{"compound": "zinc-blende boron nitride", "system": "interstitial carbon diffusion, neutral", "method": "RPA+ on HSE06's orbitals", "remark": "In earlier runs, with structures that HSE06 relaxed itself, its barrier was 1.75 eV, so r2SCAN's may not suit this or the later methods; this method missed its lab check", "migration barrier (in all three dimensions) [eV]": 1.92}